{"formula": "Li2PbSnS2Se2", "sg": "P-42m", "case": "P2 order with 67% unlike pairs", "xc": "DFT-PBEsol", "volume [Å³/atom]": 23.0}
{"formula": "Pb2MgZn3S6", "sg": "Pm", "xc": "DFT-r2SCAN", "volume [Å³/atom]": 23.1}